Calculated properties

crystal, space group, system, method, remark, result
4H-CSi, -, "S(C)–B(C) center, polytype: 4H, charge: 0, symmetry: C1 (almost Cs)", RPBE at r2SCAN's lattice, -, average distance between the defect B atom and 4 neighboring Si atoms 1.901 Å
"initially bare tetragonal SrTiO3(001), SrO-ended, after replacing 5.0 O per nm² by 2 Br each", -, 1.21 nm² cell, r2SCAN+rVV10, "a rebuilt layer, which a real surface needn't reach", "mean Bader charge (added Br bonded to 3 Sr and 1 Ti, with at least one of those over 0.6 Å above it) -0.76 e; mean Br-Ti bond length (added Br bonded to 3 Sr and 1 Ti, with at least one of those over 0.6 Å above it) 2.882 Å; mean Br-Sr bond length (added Br bonded to 3 Sr and 1 Ti, with at least one of those over 0.6 Å above it) 3.067 Å"
bare Al(111), -, "ordered monolayer of the phosphonic acid C6H6F9O3P (R-PO(OH)2 → RPO3H* + ½ H2, R = 1H,1H,2H,2H-perfluorohexyl)", optB88-vdW on rev-vdW-DF2 geometries, "not checked against measurements; a thicker slab binds a little more weakly; a small difference, which magnifies errors", "reaction energy ΔEr per molecule inserted into the monolayer (from 2.42 to 2.90 molecules/nm², negative if downhill) -3.5 eV; reaction energy ΔEr per molecule inserted into the monolayer (from 2.90 to 3.63 molecules/nm², negative if downhill) -4.0 eV"
"first transition state in the aqueous cleavage of the In-O bond of In(OH)2(H2O)-OZn(OH)(H2O)2 (a cluster model of an oxide of In, Ga, Zn or Sn, such as IGZO or ITO) by HCl", -, "3 further explicit waters, etchant at 1 mol/L, its parts already together, a path on which the metal first binds the new group; at this point: In-Cl forms", ωB97M-V/SMD//B3LYP-D4, -, Wiberg bond index (WBI) for the In-O bond to the departing group 0.39; In-Cl Wiberg bond order (forming bond) 0.28
gaseous CoCp(PMe3), -, name: (cyclopentadienyl)(trimethylphosphine)cobalt, G0W0@ωB97X-D3(BJ)//ωB97X-D3(BJ), not checked against measurements, "negative of the energy of occupied level 13 relative to vacuum, counted from the highest, degenerate levels grouped 12.1 eV; negative of the energy of occupied level 14 relative to vacuum, counted from the highest, degenerate levels grouped 12.3 eV; negative of the energy of occupied level 15 relative to vacuum, counted from the highest, degenerate levels grouped 12.6 eV; negative of the energy of occupied level 16 relative to vacuum, counted from the highest, degenerate levels grouped 12.7 eV; negative of the energy of occupied level 17 relative to vacuum, counted from the highest, degenerate levels grouped 13.0 eV; negative of the energy of occupied level 18 relative to vacuum, counted from the highest, degenerate levels grouped 13.0 eV"
the third transition state in the aqueous cleavage of the Si-O bond of SiF3-OSi(OH)3 (a cluster model of SiO2) by water, -, "2 further explicit waters, in pure water, associative path; at this point: H transfer", ωB97M-V/SMD//B3LYP-D4, -, Wiberg bond index (WBI) for the Si-O bond to the departing group 0.45; IAO-derived charge of the silicon center 2.03 e; intrinsic atomic orbital (IAO) charge of the departing oxygen -0.93 e
"Si0.5Ge0.5(100)-(2×1), with one H on each dimer atom, then modified (added O: 19.6 per nm²)", -, "recoil ejection of SiO from the surface, kick along the outward normal to the group SiO as a whole with ligands that it shared with its neighbours, which has 2 Si-O, 1 Si-Ge and 1 O-Si bonds to the surface and whose Si lies 4.75 Å below the highest atom, 1.22 nm² cell at 0 K", r²SCAN, Bader's method divides the host's own bonds unreliably, pre-kick Bader charge of the kicked Si 2.46 e; average Bader charge on the bonded Ge neighbours prior to recoil -0.10 e; average Bader charge on the bonded Si neighbours prior to recoil 3.08 e
TS for the homogeneous vapor-phase exchange of ligands that converts RuOF4 and SiCl4 into RuOClF3 and SiCl3F, -, on the S = 0 spin surface, ωB97X-D3(BJ), -, incipient Si–F bond distance 2.15 Å; BO_Mayer(Si–F) of the forming bond 0.30
hexagonal La2O3, P-3m1, "Hf on La's site next to interstitial H, charge 0, at a 4-fold site of O, Cs symmetry, local vibrational mode: the highest of 5", r²SCAN, -, H→D isotope shift of the defect's harmonic vibrational frequency -302.6 cm-1; H/D wavenumber ratio in the harmonic approximation on deuteration of the defect 1.388
"silanol-terminated SiO2 (α-cristobalite, (101) face) with 4.9 single ≡Si–OH sites per nm²", -, "Si atom (in ClH3NSi; bonded to H, N and Cl, and to O of the surface) of the adsorbed product of the step O-SiHCl2* + NH3 → O-SiHCl(NH2)* + HCl (earlier: SiHCl3 binds at O-H and loses Cl as HCl), coverage = 0.61/nm2", HSE06 ΔSCF on r2SCAN+rVV10 geometries, not checked against measurements; the product may have lower forms, Si 2p3/2 binding energy shift vs. gaseous SiHCl3 (reference Si bonded to H and 3 Cl) -1.10 eV
Rh, Fm-3m, "pair of Ti atoms, each substituting for Rh,, cell with 108 lattice sites, actual separation 2.89 Å, nominal site separation 2.69 Å, 4 mutual host neighbours", r²SCAN, "this method missed its lab check on indium's pairs in Cu and Ag; the interaction reaches far, so further shells and periodic images may matter", Eb (positive if bound) -0.390 eV
gas-phase redistribution reaction AlHF2 + AlH3 → 2 AlH2F, -, -, collision-limit rate theory on r2SCAN-D4//ωB97X-D3(BJ), "not checked against measurements; no saddle was found, and the real rate may be far lower; the pair may be trapped as a complex", log10 of an upper limit on the rate constant (cm³ molecule⁻¹ s⁻¹) at 100 °C in the high-pressure limit -9.4; log10 of an upper limit on the rate constant (cm³ molecule⁻¹ s⁻¹) at 200 °C in the high-pressure limit -9.4; log10 of an upper limit on the rate constant (cm³ molecule⁻¹ s⁻¹) at 300 °C in the high-pressure limit -9.4; log10 of an upper limit on the rate constant (cm³ molecule⁻¹ s⁻¹) at 400 °C in the high-pressure limit -9.3